DFT results

crystal  case  theory  remark  result
isolated neutral Hf–Hf diatomic system  for the lowest-energy unrestricted determinant found  scalar-relativistic Hartree-Fock  unlike r2SCAN's  net number of unpaired spins at a separation of 0.45 Å 2; net number of unpaired spins at a separation of 0.8 Å 0.00; net number of unpaired spins at a separation of 1.4 Å 2; net number of unpaired spins at a separation of 1.5 Å 2; net number of unpaired spins at a separation of 1.6 Å 2
isolated system of one neutral manganese atom and one neutral tin atom  for the lowest-energy unrestricted determinant found  scalar-relativistic r2SCAN  -  net number of unpaired spins at a separation of 0.3 Å 1; net number of unpaired spins at a separation of 0.35 Å 1; net number of unpaired spins at a separation of 0.4 Å 1; net number of unpaired spins at a separation of 0.5 Å 1; net number of unpaired spins at a separation of 0.6 Å 1; net number of unpaired spins at a separation of 0.7 Å 1
isolated system of one neutral sodium atom and one neutral chromium atom  for the lowest-energy unrestricted determinant found  scalar-relativistic r2SCAN  -  net number of unpaired spins at a separation of 0.15 Å 3; net number of unpaired spins at a separation of 0.2 Å 3; net number of unpaired spins at a separation of 0.25 Å 3; net number of unpaired spins at a separation of 0.3 Å 3; net number of unpaired spins at a separation of 0.35 Å 3; net number of unpaired spins at a separation of 0.4 Å 1
an isolated pair of neutral He and Cr atoms  lowest electronic state found, spin-unrestricted  scalar-relativistic PBE0  unlike r2SCAN's  net number of unpaired spins at a separation of 0.4 Å 0.00; net number of unpaired spins at a separation of 0.7 Å 0.00